Within DFT-r2SCAN, BaMo2As2 (barium molybdenum arsenide) (space group I4/mmm, tetragonal) is found to have a volume of 22.3 Å³/atom.
Within r2SCAN+rVV10, HeCdV2O6 (space group C2/m, monoclinic) is found to have a volume of 12.8 Å³/atom.